Simulation summary

r2SCAN+SOC + Boltzmann transport predicts that hexagonal Laves phase YOs₂ (remark: the same calculation in r2SCAN missed its lab check; the phonons aren't converged; the lattice has imaginary phonons at 295 K in one or more functionals; the mean free path is too short for Boltzmann transport to be reliable) has a ρ_a(373 K), phonon-limited of 195 μΩ-cm, a ρ_ph along the c axis at 373 K of 109 μΩ-cm and a ρ_ph,avg at 373 K (average over directions) of 154 μΩ-cm.